Simulation summary

yttrium fluoride (Pnma, no. 62) (under biaxial strain of +4.5% in the (001) plane) was studied in PBE, where its maximum distance from Y to its first-shell neighbors equals 2.447 Å and its lattice strain Δd/d_0 of the (001) planes equals -9.634 %.
Within PBEsol, NaY2CuS4 (Cmcm, no. 63) (-0.75% [001] uniaxial strain) is found to have a maximum distance from Y to its first-shell neighbors of 2.739 Å and an avg. transverse strain ε_T of 0.233 %.
Within PBEsol, YGa2AlN4 (Pm, no. 6) (under biaxial strain of +0.8% in the (001) plane) is found to have a maximum distance from Y to its first-shell neighbors of 2.288 Å and a lattice strain Δd/d_0 of the (001) planes of -0.689 %.
YSc2In3N6 (C2/m, no. 12) (-0.8% [010] uniaxial strain) was studied in PBEsol, where its maximum distance from Y to its first-shell neighbors equals 2.412 Å and its avg. transverse strain ε_T equals 0.218 %.
Within r2SCAN, La3YO6 (Pm, no. 6) (under biaxial strain of -1% in the (001) plane) is found to have a maximum distance from Y to its first-shell neighbors of 2.247 Å and a lattice strain Δd/d_0 of the (001) planes of 1.260 %.
Y2TaNbO8 (C2, no. 5) (under biaxial strain of -1% in the (001) plane) was studied in PBEsol, where its maximum distance from Y to its first-shell neighbors equals 2.418 Å and its lattice strain Δd/d_0 of the (001) planes equals 0.899 %.
yttrium(III) selenide (Pnma, no. 62) was studied in rev-vdW-DF2, where its maximum distance from Y to its first-shell neighbors equals 2.979 Å.
Within r2SCAN, Y4AsO4Cl (P2/m, no. 10) (-1% [010] uniaxial strain) is found to have a maximum distance from Y to its first-shell neighbors of 2.340 Å and an avg. transverse strain ε_T of 0.283 %.
Within PBEsol, YScIn2N4 (P2/m, no. 10) (+1% [100] uniaxial strain) is found to have a maximum distance from Y to its first-shell neighbors of 2.354 Å and an avg. transverse strain ε_T of -0.258 %.
Within PBEsol, YScGaN3 (Imm2) is found to have a maximum distance from Y to its first-shell neighbors of 2.375 Å.
Within PBE, beta-yttrium disilicate (C2/m, no. 12) (under biaxial strain of +0.8% in the (100) plane) is found to have a maximum distance from Y to its first-shell neighbors of 2.336 Å and a lattice strain Δd/d_0 of the (100) planes of -0.662 %.
YFeCu (Imma) (+1% biaxial strain in the (001) plane) was studied in PBE, where its maximum distance from Y to its first-shell neighbors equals 3.210 Å and its lattice strain Δd/d_0 of the (001) planes equals -1.050 %.
YScTa2Ga4As4 (C222, no. 21) was studied in PBEsol, where its maximum distance from Y to its first-shell neighbors equals 3.415 Å.
Within PBE, YAl3O6 (C2/m, no. 12) (under biaxial strain of -1.5% in the (001) plane) is found to have a maximum distance from Y to its first-shell neighbors of 2.370 Å and a lattice strain Δd/d_0 of the (001) planes of 1.032 %.
Y-123 (YBa2Cu3O7) (+1% [100] uniaxial strain) was studied in r2SCAN, where its maximum distance from Y to its first-shell neighbors equals 2.400 Å and its avg. transverse strain ε_T equals -0.348 %.
YSc2N3 (Immm, no. 71) (2 GPa) was studied in PBE, where its maximum distance from Y to its first-shell neighbors equals 2.380 Å and its dilatation ΔV/V equals -1.077 %.
FeB-type YNi (2.5 GPa) was studied in PBEsol, where its maximum distance from Y to its first-shell neighbors equals 2.869 Å and its dilatation ΔV/V equals -2.845 %.
La2YAl3O9 (Cmmm) (at 12 GPa) was studied in PBEsol, where its maximum distance from Y to its first-shell neighbors equals 2.602 Å and its dilatation ΔV/V equals -4.980 %.
Y6ScInN8 (C2/m) (+1.5% uniaxial strain along [001]) was studied in PBE, where its maximum distance from Y to its first-shell neighbors equals 2.477 Å and its avg. transverse strain ε_T equals -0.318 %.
Y6NiI10 (P-1, no. 2) (-0.75% [001] uniaxial strain) was studied in PBEsol, where its maximum distance from Y to its first-shell neighbors equals 2.645 Å and its avg. transverse strain ε_T equals 0.111 %.
YSc2Al3N6 (C2/m) (+1% biaxial strain in the (001) plane) was studied in PBEsol, where its maximum distance from Y to its first-shell neighbors equals 2.302 Å and its lattice strain Δd/d_0 of the (001) planes equals -0.416 %.
Within r2SCAN, Y2Sc5InN8 (Cmmm, no. 65) is found to have a maximum distance from Y to its first-shell neighbors of 2.355 Å.
Within r2SCAN, In2GaYN4 (Pm, no. 6) (1.5 GPa) is found to have a maximum distance from Y to its first-shell neighbors of 2.300 Å and a dilatation ΔV/V of -1.055 %.
Y2GeSiO7 (Cm, no. 8) (-1% [001] uniaxial strain) was studied in PBEsol, where its maximum distance from Y to its first-shell neighbors equals 2.315 Å and its avg. transverse strain ε_T equals 0.348 %.